baddeleyite-type HfO2, Cu_i, charge 0, spin 1/2, about C1 symmetry, nucleus: Hf with 7 O at 2.05 to 2.24 Å, 4.83 Å from the atom with the most spin / hybrid DFT (HSE06) (remark: hardly checked against measurements for such a metal; this charge is never the stable one; the orbital term is left out, and may be large; the isotropic part lacks core polarization) / isotropic ¹⁷⁷Hf hyperfine coupling a 23.3 MHz / axial ¹⁷⁷Hf hyperfine coupling b (A∥ = a + 2b) -0.68 MHz
HfSiO4 in I41/amd, B on Si's site, charge 0, spin 1/2, about Cs symmetry, nucleus: Hf with 8 O at 2.08 to 2.37 Å, 2.37 Å from the atom with the most spin / r2SCAN on HSE06 geometries (remark: the isotropic part lacks core polarization) / isotropic ¹⁷⁷Hf hyperfine coupling a -9.80 MHz / axial ¹⁷⁷Hf hyperfine coupling b (A∥ = a + 2b) -0.49 MHz
ordered Hf0.5Zr0.5O2 in Pc, nearest-neighbor O_i–O_i pair, polar orthorhombic phase, Hf and Zr in alternate (001) planes, charge -1, spin 1/2, about C1 symmetry, nucleus: Hf with 7 O at 2.06 to 2.24 Å, 2.06 Å from the atom with the most spin / DD-PBE0 on HSE06 geometries (remark: this charge is never the stable one; the isotropic part lacks core polarization) / isotropic ¹⁷⁷Hf hyperfine coupling a -11.3 MHz / axial ¹⁷⁷Hf hyperfine coupling b (A∥ = a + 2b) -0.41 MHz